Calculated properties

Crystal, Space group, System, Functional, min. optical phonon freq. at Γ (imag. as negative) [cm-1]
Si3C5, P-43m, (001) plane strained biaxially by -2.25%, WC, 376.4
L10 iron platinum, -, +1% biaxial (001) strain at constant perpendicular cell length, MEAM (force field), 167.4
Pb5C3Ge2, R3m, -, PET-OMat-S (machine-learned potential), 12.90
YSc2Al2N5, R3m, -, MACE-MPA-0 (machine-learned potential), 103.3
NaAuTe, P6_3/mmc, -, r2SCAN meta-GGA, 19.39
Ca2SnZrO6, Fm-3m, at 20 GPa, PET-MAD-S 1.6+D3(BJ) (machine-learned potential), -288.4
InGa5P5As, P3m1, -1% uniaxial deformation along [0001], DFT (PBE), 41.92
hexagonal gadolinium(III) oxide, P-3m1, -4.5% uniaxial deformation along [1-100], SevenNet-0 (machine-learned potential), 91.80
FeCoPd2, Pmmm, -, EAM (force field), 93.15
Mg2ZnO3, I4/mmm, +0.8% uniaxial deformation along [100], DFT (PBEsol), 156.7
NbP, I41md, -3% biaxial strain in the (001) plane, DFT (PBEsol), 186.7
potassium hexachlorohafnate, Fm-3m, -, DFT (PBE), -42.03
GaSBr, Pmmn, -, rev-vdW-DF2, -51.64
MnFePd3Ni3, Amm2, -, PET-OMat-S (machine-learned potential), 99.93
LaGaAlSb3, P3m1, -, PET-MAD-S 1.6 (machine-learned potential), 30.86
Ge4SSe2Te, Cm, -, PET-OMat-S (machine-learned potential), 47.21